cubic InP (F-43m, no. 216), As_In center, charge +1, spin 1/2, about Td symmetry, nucleus: P with 1 As at 2.47 Å and 3 In at 2.60 Å, with the most spin, mean of 4 alike | HSE06 hybrid DFT (remark: the isotropic part lacks core polarization) | isotropic hfcc a(³¹P) 238 MHz | ³¹P anisotropic hyperfine coupling constant b (A∥ = a + 2b) 55.7 MHz
wurtzite ZnO (P63mc), Ag on Zn's site next to Si on Zn's site, charge +1, atom: Si with 4 O at 1.63 to 1.67 Å, part of the defect | HSE06 ΔSCF on r2SCAN geometries (remark: such values missed their lab check; the frozen core may make Si's shifts 10 to 20% too large) | Si 2p binding energy minus that of silicon substituting for zinc in charge state +2 -0.50 eV
amorphous Ga-Zn oxide (Ga:Zn = 1:5), O atom (bonded to 1 Ga and 3 Zn; 3.15 Å from the defect) at an O vacancy with one H 2.5 Å away (charge -1; as H on metal; the missing O was bonded to 1 Ga and 3 Zn; the metals nearest to the vacant site are Ga at 1.6 Å, Zn at 1.6 Å, Zn at 1.7 Å, Zn at 2.5 Å and Ga at 3.2 Å) | r2SCAN meta-GGA (remark: not checked against measurements; a learned potential made the glass; metals trap two of the electrons, and in HSE06 such forms are almost never as stable as charge +1; without the cell's charged background, about 0.2 eV higher per unit of positive charge; with the core hole its sign may differ) | initial-state chemical shift of the O 1s binding energy from its mean in the defect-free film 0.14 eV | defect-induced initial-state shift in the O 1s binding energy of the same atom -0.16 eV
baddeleyite-type HfO2, W_Hf–V_O complex, charge 0, spin 1, on the O site with 4 Hf at a mean 2.20 Å, about C1 symmetry, nucleus: Hf with 6 O at 2.01 to 2.27 Å, 3.32 Å from the atom with the most spin | HSE06 hybrid DFT (remark: hardly checked against measurements for such a metal; the isotropic part lacks core polarization) | isotropic hyperfine coupling constant of ¹⁷⁷Hf -9.91 MHz | ¹⁷⁷Hf anisotropic hyperfine parameter b (A∥ = a + 2b) -0.83 MHz
oxygen vacancy near the interface between Al2O3 and In-terminated InP(001), 4.6 Å into the amorphous Al2O3 from interface 1, the upper cation-terminated (001) face of InP against Al2O3, at a site bonded to 3 Al | r2SCAN meta-GGA (remark: one site in one model; shallow levels aren't counted; a charge may be bound only by the small cell; a lower structure may be missing) | stable charge state across the InP band gap 2 e
second transition state in the aqueous cleavage of the Si-C bond of Si(OH)3-CH3 (a cluster model of a low-k organosilicate) by F⁻, 4 further explicit waters, etchant at 1 mol/L, associative path; at this point: Si-C breaks and H transfer | B3LYP-D4/C-PCM | distance between the central Si and the leaving C 2.504 Å | modulus of the imaginary frequency ωi 1271 cm^-1
an extra Rh atom in amorphous SnO2, Fermi level at mid-gap | DD-PBE0 on r2SCAN geometries (remark: not checked against measurements; a learned potential made the glass; charge or spin leaves the guest in some cells; an electronic state is unsure; this method may prefer other sites) | lowest-energy charge state 3 e
a single Al adatom on monolayer 1T-HfS2 | r2SCAN+rVV10 (remark: may depend on the cell and k-mesh) | d_min(adatom–S) at the saddle point of the lowest-energy hopping path 2.54 Å | vertical distance above the clean surface's outermost atom at the saddle of the minimum-barrier hop 1.79 Å | Bader charge at the transition state for the most favourable hop 0.94 e | magnitude of the adatom's Hirshfeld magnetic moment (spin only) at the easiest hop's transition state 0.00 Bohr magnetons
diamond cubic Si (Fd-3m, no. 227), Al_Si–Fe_i complex, net spin 4 μB at charge +1 and 3 μB at charge 0 | HISS (remark: this method missed its lab check) | (1+/0) defect level above the top of the valence band 0.28 eV | (1+/0) defect level below the bottom of the conduction band 1.14 eV
α-cristobalite SiO2(101) with 4.9 NH2 per nm², etch step (*O)3Si(NH2) + HF(g) → (*O)2SiF(NH2) + *OH (HF breaking the Si-O back bond, with a neighbouring group of the surface as the proton's relay), 1.63 nm² cell | transition-state theory on r2SCAN+rVV10 (remark: this method missed its lab check on barriers; the surface is metastable, as it has a lower form) | log10 of the reaction rate per free site in s⁻¹ from the gas phase at 1 Torr and 250 °C -4.6 | log10 of the reaction rate per free site in s⁻¹ from the gas phase at 1 Torr and 600 °C -1.9 | log10 of the forward rate constant (s⁻¹) at 25 °C, starting from the adsorbed reactant -11.3 | log10 of the forward rate constant (s⁻¹) at 250 °C, starting from the adsorbed reactant -1.1 | log10 of the forward rate constant (s⁻¹) at 600 °C, starting from the adsorbed reactant 4.4
W adatom at a close-packed Pt(100) step | transition-state theory on PBEsol with r2SCAN+rVV10's prefactor (remark: the same calculation in r2SCAN+rVV10 missed its lab check on barriers; the adatom is metastable, as it's lower once it enters or rearranges the surface; the prefactor is assumed, and may be tenfold off) | edge-diffusion jump rate per path along the base of the step at 25 °C 1.8e-08 s⁻¹ | edge-diffusion jump rate per path along the base of the step at 100 °C 0.00022 s⁻¹ | edge-diffusion jump rate per path along the base of the step at 250 °C 9.5 s⁻¹ | edge-diffusion jump rate per path along the base of the step at 400 °C 3600 s⁻¹
tetragonal HfSiO4 (I41/amd, no. 141), Y_Hf–V_O complex, charge 0, spin 1/2, about Cs symmetry, nucleus: O with 1 Si at 1.62 Å and 2 Hf at 2.13 to 2.29 Å, 1.62 Å from the atom with the most spin, mean of 2 alike | HSE06 hybrid DFT (remark: this charge is never the stable one) | isotropic ¹⁷O hyperfine constant A_iso -31.5 MHz | ¹⁷O dipolar hyperfine coupling T (A∥ = a_iso + 2T) -9.75 MHz | e²qQ/h for ¹⁷O -3.07 MHz | η 0.73 | site spin magnetisation (Voronoi-cell integration) 0.057 electrons | s-projected spin magnetization within the atom's PAW sphere 0.004 electrons
monoclinic ZrO2, Ni_Zr center, charge 0, spin 1, about C1 symmetry, nucleus: O with 1 Ni at 2.10 Å and 3 Zr at 2.10 to 2.22 Å, 2.1 Å from the atom with the most spin | HSE06 hybrid DFT (remark: a lower, rearranged state exists) | atomic p spin population ρp (PAW sphere) 0.055 electrons
amorphous Ga-Zn oxide (Ga:Zn = 1:1), O atom (bonded to 3 Ga; 2.65 Å from the defect) at interstitial H (charge -1; as a hydroxyl; nearest metals Ga at 2.4 Å, Ga at 2.6 Å, Zn at 2.7 Å, Ga at 2.8 Å and Ga at 2.8 Å) | HSE06 on r2SCAN geometries (remark: such values missed their lab check; a learned potential made the glass; metals trap two of the electrons) | C_Q(¹⁷O) 6.03 MHz
hexagonal AlV2C (P63/mmc, no. 194), lithium diffusion by exchange with a vacancy, on Al's site, paired with a vacancy of Al | r2SCAN meta-GGA | local magnetic moment on Li in the most stable configuration 0 Bohr magnetons | relaxation volume in the lowest-energy state 0.2 Å³ | shortest Li–V interatomic distance in the most stable configuration 2.74 Å | shortest Li–Al interatomic distance in the most stable configuration 2.82 Å
Hf0.5Zr0.5O2:N,F in the polar Pca21 orthorhombic phase, 3.12% N and 3.12% F anion-site substitution, stress-free, one quasi-random Hf16Zr16O60N2F2 cell, uniform polarization reversal with the polar and spacer layers swapping roles | r2SCAN meta-GGA (remark: not checked against measurements) | polarisation switching barrier 75.7 meV per formula unit | energy of the switched state relative to the initial state, with the dopant sites unchanged 47.6 meV per formula unit | spontaneous polarisation along c, taken as half the switched charge 47.9 μC/cm²